Calculated properties

We ran r²SCAN on Y2V2O3Se2 (I4/mmm) and found that its density is 5.66 g cm⁻³, its energy relative to the most stable decomposition products is 78 meV/atom and its cohesive energy is 6.02 eV/atom. When monoclinic Li2NiTcO4 (P2/m) (element: Tc) is calculated with PBEsol+U+V (U and V by linear response), the maximum atomic moment m_max within PBEsol+U+V is 1.69 μ_B. We ran HSE on tetragonal RbNa2CuSe2 (I4/mmm) and found that its calculated band-gap energy is 2.69 eV. When monoclinic Nd3(OH)9·4H2O (Pm) is calculated with r²SCAN+rVV10, the density is 3.70 g cm⁻³ and the energy relative to the most stable decomposition products is 49 meV/atom. We ran r²SCAN+rVV10 on orthorhombic La2Ru2Br (Amm2) (non-spin-polarized) and found that its density is 6.90 g cm⁻³, its cohesive energy is 5.46 eV/atom and its DOS at EF is 0.635 per eV per atom. When orthorhombic Re2Ni2Ir (Cmcm) is calculated with r²SCAN, the formation energy is -0.09 eV/atom. We ran r²SCAN on rhombohedral Cr3VS6 (R3) and found that its density is 3.85 g cm⁻³, its energy relative to the most stable decomposition products is 24 meV/atom and its cohesive energy is 4.35 eV/atom. When orthorhombic Mg3Mo2B6 (Cmmm) is calculated with r²SCAN, the mean atomic volume is 10.4 Å3/atom.